DFT results

| Crystal | Symmetry | Functional | Lowest optical phonon frequency at Γ (imaginary shown as negative) [cm-1] |
|---|---|---|---|
| Sc2RhCoGa4 | Amm2 | MACE-MPA-0 (machine-learned potential) | 83.91 |